Calculated properties

ordered Cs0.5Rb0.5TlI2 in P2/m, #10, Pb substitutional on Tl (Pb(Tl)) (site 1 of 2), 1 in every 8 substituted by optB86b-vdW => net spin magnetisation per cell 1.001 Bohr magnetons, largest local magnetic moment (spin contribution) 0.293 Bohr magnetons
NaSrRhF6 in P312, #149, La substitutional on Sr (La(Sr)), with 16.7% lanthanum by r²SCAN => net spin magnetisation per cell 1 Bohr magnetons, largest local magnetic moment (spin contribution) 0.131 Bohr magnetons
MgO8Cl2 in P21/c, #14, S substitutional on Cl (S(Cl)), 1 in every 8 substituted by LDA => net spin magnetisation per cell 1 Bohr magnetons, largest local magnetic moment (spin contribution) 0.507 Bohr magnetons
MnPt8 in I4/mmm, #139, neutral antisite Mn on the Pt sublattice (Mn(Pt)) (next to 2 Mn and 10 Pt), simulation box of 27 atoms by r²SCAN (remark: doubtful) => net spin magnetisation per cell 19.64 Bohr magnetons
Sr3CaSe4 in Pm-3m, Ag substituting for Sr, 1 in 12 by PBEsol => net spin magnetisation per cell 1 Bohr magnetons, largest local magnetic moment (spin contribution) 0.172 Bohr magnetons
SrAgCrSe3 in P21/m, #11, neutral Cr vacancy defect (Vac(Cr)), simulation box of 24 atoms by PBEsol (remark: doubtful: the moment doesn't fit the electron count, so bands are partly filled on this k-mesh) => net spin magnetisation per cell 6.789 Bohr magnetons, largest local magnetic moment (spin contribution) 2.759 Bohr magnetons
LiMgInO3 in Imm2, #44, N substitutional on O (N(O)) (site 3 of 3), 1 in every 15 substituted by r²SCAN => net spin magnetisation per cell 0.999 Bohr magnetons, largest local magnetic moment (spin contribution) 0.563 Bohr magnetons
CsMnCrF6 in P312, #149, neutral Mn self-interstitial (Mn(i)), simulation box of 27 atoms by vdW-DF-C09 => net spin magnetisation per cell 31 Bohr magnetons, largest local magnetic moment (spin contribution) 4.587 Bohr magnetons
YGaAl6N8 in P-42m, #111, neutral Al vacancy defect (Vac(Al)) (site 2 of 3), simulation box of 32 atoms by PBEsol+SOC => net spin magnetisation per cell 3 Bohr magnetons, largest local magnetic moment (spin contribution) 0.401 Bohr magnetons, magnitude of the largest atomic orbital magnetic moment 0.001 Bohr magnetons
Ca2PtO4 in Cmmm, #65, N substitutional on O (N(O)) (4-fold site), 1 in every 16 substituted by r²SCAN+D3(BJ) => net spin magnetisation per cell 1 Bohr magnetons, largest local magnetic moment (spin contribution) 0.548 Bohr magnetons
rhombohedral barium metatitanate in R3m, #160, Cr substitutional on Ti (Cr(Ti)), 1 in every 9 substituted by r²SCAN+rVV10 => net spin magnetisation per cell 2 Bohr magnetons, largest local magnetic moment (spin contribution) 1.784 Bohr magnetons
Sn2TiO4 in P42/mbc, #135, Ir substitutional on Sn (Ir(Sn)), 1 in every 8 substituted by r²SCAN => net spin magnetisation per cell 1 Bohr magnetons, largest local magnetic moment (spin contribution) 0.551 Bohr magnetons
TaMoS2Te2 in P3m1, #156, Cl substitutional on S (Cl(S)) (site 2 of 4), 1 in every 12 substituted by HSE06 => net spin magnetisation per cell 5.715 Bohr magnetons, largest local magnetic moment (spin contribution) 0.478 Bohr magnetons
Li2NiO6I in R3, #146, neutral antisite Li on the I sublattice (Li(I)), simulation box of 40 atoms by HSE06 => net spin magnetisation per cell 10 Bohr magnetons, largest local magnetic moment (spin contribution) 1.282 Bohr magnetons
alpha-PbO2-type GeO2 in Pbcn, V substituting for Ge, 1 in 8 by vdW-DF2 => net spin magnetisation per cell 0.969 Bohr magnetons, largest local magnetic moment (spin contribution) 0.891 Bohr magnetons
Cs2Hg3Se4 in C2/m, #12, neutral Cs self-interstitial (Cs(i)), simulation box of 36 atoms by PBEsol (remark: doubtful: the moment doesn't fit the electron count, so bands are partly filled on this k-mesh) => net spin magnetisation per cell 0.750 Bohr magnetons, largest local magnetic moment (spin contribution) 0.143 Bohr magnetons
RbLiWO4 in I-4, #82, neutral Li vacancy defect (Vac(Li)), simulation box of 28 atoms by PBEsol => net spin magnetisation per cell 1 Bohr magnetons, largest local magnetic moment (spin contribution) 0.096 Bohr magnetons
cubic magnesium dioxide, Ag substitutional on Mg (Ag(Mg)), 1 in every 16 substituted by LDA => net spin magnetisation per cell 1 Bohr magnetons, largest local magnetic moment (spin contribution) 0.352 Bohr magnetons
rhombohedral lanthanum gallium oxide, Sr substitutional on La (Sr(La)), 1 in every 8 substituted by HSE06 (remark: doubtful) => net spin magnetisation per cell 1 Bohr magnetons
MnAuSe4 in P2/m, #10, Br substitutional on Se (Br(Se)) (next to 2 Au and 1 Mn), with 25% bromine by HSE06 => net spin magnetisation per cell 3.003 Bohr magnetons, largest local magnetic moment (spin contribution) 3.773 Bohr magnetons
molybdic anhydride-II, Sn substitutional on Mo (Sn(Mo)), 1 in every 8 substituted by r²SCAN+rVV10 => net spin magnetisation per cell 2 Bohr magnetons, largest local magnetic moment (spin contribution) 0.860 Bohr magnetons
ordered Mg0.5Cd0.5S0.5Te0.5 in R3m, #160, Mn substitutional on Cd (Mn(Cd)) (next to 1 S and 3 Te), 1 in every 8 substituted by r²SCAN+rVV10 => net spin magnetisation per cell 5 Bohr magnetons, largest local magnetic moment (spin contribution) 4.290 Bohr magnetons
Ga2Se2Te in I41md, #109, Hg substitutional on Ga (Hg(Ga)), 1 in every 16 substituted by r²SCAN+rVV10 (remark: doubtful: the moment doesn't fit the electron count, so bands are partly filled on this k-mesh) => net spin magnetisation per cell 0.714 Bohr magnetons, largest local magnetic moment (spin contribution) 0.143 Bohr magnetons
ordered PbHf0.75Ti0.25O3 in Pm, #6, Al substitutional on Pb (Al(Pb)) (site 3 of 3), 1 in every 8 substituted by r²SCAN+rVV10 => net spin magnetisation per cell 1 Bohr magnetons, largest local magnetic moment (spin contribution) 0.132 Bohr magnetons